CaO2 (I4/mmm) | r2SCAN meta-GGA | ΔHf: -2.08 eV per atom [experimental value: formation enthalpy = -652.7 kJ/mol (298 K)]
Ba2YFe3O8(100) surface (No. 123) | r2SCAN meta-GGA | surface energy per unit area: 1.07 J/m²
Mg4TeSe3 (R3m) | HSE06 hybrid DFT | computed energy gap: 2.46 eV
ordered PbSe0.25S0.75 (No. 166) | HSE06 hybrid DFT | computed energy gap: 0.85 eV
KNa2ScI6 (R3) | r2SCAN+rVV10 | volume per atom: 38.7 Å^3/atom
Fe5GeB2 (No. 140), transition: Curie | r2SCAN linear response | mean-field Curie temperature from linear-response theory: 2120 K | Curie-Weiss temperature from linear response: 2044 K | energy width of the spin-wave dispersion from a linear-response (LR) calculation: 959 meV
Na5GaF8 (No. 65) | HSE06 hybrid DFT | computed energy gap: 8.02 eV
Hf3SnO8 (No. 3) | G0W0 with the Bethe-Salpeter equation (from r2SCAN) (remark: estimated for the indirect exciton, with the direct one at 5.61 eV) | computed optical bandgap at the G0W0/BSE level: 5.47 eV
MnRuGa2 (No. 123) | r2SCAN meta-GGA | ΔHf: -0.26 eV per atom
YThCo4B4 (No. 123) | r2SCAN+DMFT at 600 K with a fixed double counting, paramagnetic | band gap of the paramagnetic state from DMFT: 0.0 eV | DMFT mass enhancement: 1.11 | electronic specific heat coefficient γ per formula unit from dynamical mean-field theory: 7.4 mJ/(mol K²) | highest DMFT-calculated instantaneous local moment along the quantization axis: 1.38 Bohr magnetons | max. long-lived local moment mz (DMFT, PM phase): 0.10 Bohr magnetons
Er3ScS6 (P21/m) | HSE06 hybrid DFT | density: 5.70 g/cm³ | E_hull (compound itself excluded from the hull): 18 meV atom⁻¹
sulvanite Cu3VS4(111) surface | r2SCAN meta-GGA (remark: may be polar) | surface energy per unit area: 0.68 J/m²
BiMg2InO6 (No. 146) | AFQMC on cohesion (against r2SCAN) | cohesive energy correction ΔE_coh from AFQMC: -0.03 eV per atom
ordered GeTe0.75Se0.25 (No. 13) | r2SCAN+rVV10 | ΔHf: -0.05 eV per atom
KYO2 (No. 166) | HSE06 hybrid DFT | computed minimum direct band gap: 5.81 eV
Au3PSe4(0001) surface (No. 164) | r2SCAN meta-GGA | ionisation energy: 5.58 eV